Formula, Method, Formation energy from the elements [eV/atom], measured
cubic Na2O4W, RPBE, -2.08, formation enthalpy -369 kcal/mol (298 K)